crystal  case  method  remark  result
α-quartz SiO2(0001) with 9.7 F per nm²  etch step (*O)SiF3 + HF(g) + HF(g) → *OH + HF(g) + SiF4(g) (HF breaking the last Si-O back bond, with a second HF as the proton's relay; once the site has reacted with 1 HF), 1.44 nm² cell  HSE06-D3(BJ)//r²SCAN+rVV10  r2SCAN+rVV10 missed its lab check on barriers; a higher saddle may lie on the way; the saddle covers only a later part of the step; the saddle covers only part of the step  reverse barrier height measured from the adsorbed product state 1.80 eV
clean Si(001)-2×1, calculated in a cell of four dimers  reaction Si2H6(g) → SiH3* + SiH3* (dissociative adsorption; the two halves go to facing atoms of two dimer rows) at whichever two nearby dimer atoms give the lowest path (bare Si and bare Si), 1.18 nm² cell  RPBE//r²SCAN+rVV10  r2SCAN+rVV10 missed its lab check on barriers; a spin crossing wasn't calculated; a state with two lone dangling bonds may have a lower, spin-polarized form; its electronic state is in doubt  activation energy for the back reaction 1.95 eV
As dangling bond (backed by one Al, one Ga and one In) near the interface of Al2O3 on As-terminated In0.5Ga0.5As(001)  1.1 Å into the In0.5Ga0.5As from interface 1, the upper As-terminated (001) face of In0.5Ga0.5As against Al2O3, total charge +1, reaction: As-H → bare As + H in a nearby bond  HISS  one path at one site in one model; the bonds that change differ from those named; may include a change elsewhere in the stack; not checked against measurements  barrier height for the reverse reaction 0.92 eV
Si DB backed by three O atoms near the Si$_{0.75}$Ge$_{0.25}$(001)/SiO$_2$ interface, Si$_{0.75}$Ge$_{0.25}$ strained to Si  3.6 Å into the amorphous SiO2 from interface 2, total charge 0, reaction: Si-F + H2O → Si-OH + HF  RPBE  one path at one site in one model; the products have a lower arrangement; not checked against measurements  barrier height for the reverse reaction 0.50 eV; energy of reaction (final minus initial state) 0.75 eV
Si dangling bond backed by two O and one Si near the SiO$_2$/Si(111) interface  1.4 Å into the amorphous SiO2 from interface 1, total charge 0, reaction: Si• + NH3 → Si-NH2 + H  r²SCAN+rVV10  one path at one site in one model; the released atom ends up bonded, not free; an end point may not be fully relaxed; more than one step, with one saddle converged; the path dips below its end; not checked against measurements  barrier height for the reverse reaction 0.90 eV
a regular O atom near the interface of amorphous SiO2 on amorphous InGaZnO4  1.5 Å into the amorphous SiO2 from interface 2, total charge +1, reaction: among the atoms of O-H, a step that breaks Ga-O, Zn-O, Zn-O and O-H and forms Ga-O and O-H  HISS  one path at one site in one model; a more direct path may be much lower; an end point may not be fully relaxed; more than one step, with one saddle converged; not checked against measurements  barrier height for the reverse reaction 1.09 eV
•C≡Si_3 centre near the polar-face 4H-SiC/SiO$_2$ interface  0.8 Å into the 4H-SiC from interface 2, the C face, (000-1), of 4H-SiC against SiO2, total charge 0, reaction: C-H + H2O → C-OH + H2  HISS  one path at one site in one model; an end point may not be fully relaxed; not checked against measurements  barrier height for the reverse reaction 4.09 eV
otherwise H-terminated Si(001)-(2×1)  reaction BH3(g) → BH2* + H* (dissociative adsorption; BH2 goes to the Ge atom and H to the Si atom) at the two atoms of one dimer (bare Si and bare Ge), A = 2.36 nm² per surface cell  ωB97M-V//r²SCAN+rVV10  r2SCAN+rVV10 missed its lab check on barriers; other bonds change too  activation energy for the back reaction 0.22 eV